First-principles data

[r²SCAN+rVV10] tetragonal KInSnCl4 (space group No. 107): electron mass m* in the basal (ab) plane = 0.32 m₀, conduction-band effective mass along c = 18 m₀
[r²SCAN] tetragonal KNaAmTaO5 (space group No. 129): electron mass m* in the basal (ab) plane = 7.5 m₀
[r²SCAN+rVV10] monoclinic C7H15F6N2O2P (space group No. 4): m_e* at 3° from a = 3.8 m₀, m_e* along b = 17 m₀, m_e* (3° from c*) = 30 m₀
[r²SCAN] orthorhombic Ag2RuO4 (space group No. 62): electron effective mass along a = 1.3 m₀, m_e* along b = 6.7 m₀, conduction-band effective mass along c = 10 m₀
[r²SCAN] orthorhombic Li2ScCl5 (space group No. 63): electron effective mass along a = 1.1 m₀, m_e* along b = 4.7 m₀, conduction-band effective mass along c = 16 m₀
[r²SCAN+rVV10] triclinic SnSb2Se5 (space group No. 1): m_e* at 10° from a = 0.67 m₀, m_e* (6° from [011]) = 0.75 m₀, m_e* (18° from [01−1]) = 1.4 m₀
[r²SCAN] orthorhombic CsUNpO6 (space group No. 74): m_e* along b = 8.9 m₀
[r²SCAN+U+rVV10] monoclinic CsMgTiBr6 (space group No. 5): electron eff. mass (4° off the (100) normal) = 4.7 m₀, electron effective mass in a direction tilted 4 degrees from the c axis = 41 m₀